Computed values

C1 Cu1 La2 Ni1 [P4/mmm, #123], with the lattice vectors of La2NiZnC; LDA; net magnetic moment μ: 0.00 μB per atom
Mn3 Mo1 [Immm, #71]; TM; net magnetic moment μ: 0.88 μB per atom
NiAs-type chromium monosulfide, with the lattice vectors of NbS; BLYP; net magnetic moment μ: 1.84 μB per atom
Ba1 Mn1 Ni1 Sb2 [F222, #22]; LDA; net magnetic moment μ: 0.66 μB per atom
Ge3 Mo1 Nb1 Ti3 [P4mm, #99]; optB86b-vdW; net magnetic moment μ: 0.10 μB per atom
full-Heusler MnCo2Ge, under biaxial strain of -4.5% in the (001) plane; LDA; net magnetic moment μ: 1.13 μB per atom; vs experiment: unstrained MnCo2Ge (Heusler, Fm-3m): saturation moment per atom = 1.23 μB
CuAl2-type iron digermanide, under biaxial strain of +2.4% in the (110) plane, other dimensions fixed; r2SCAN; net magnetic moment μ: 0.62 μB per atom
Cr3 Sb8 W1 [P422, #89], under biaxial strain of -1.2% in the (110) plane; PBEsol; net magnetic moment μ: 0.55 μB per atom